Computed values

orthorhombic ZnMgSiO₄ in Imma by rigid-ion Morse (force field) -> bulk elastic modulus 189 GPa
trigonal ordered Cd₀.₅Hg₀.₅Te (112̄0) surface in P3m1, 4.5 Å thin film by optB88-vdW (remark: doubtful: it includes the strain energy of another functional's geometry) -> surface energy σ 0.23 J/m^2
Li3Bi in P63/mmc, neutral Li vacancy (11-fold site), 24-atom cell by DFT-PBEsol -> mean outward displacement of first-shell atoms from the defect site -0.089 Å, maximum host-atom displacement 0.388 Å
hexagonal CuNi (112̄0) surface in P6̄m2, 6.2 Å thin film by DFT-PBEsol -> electronic density of states near the Fermi level (within about 0.2 eV) 1.085 states/eV per atom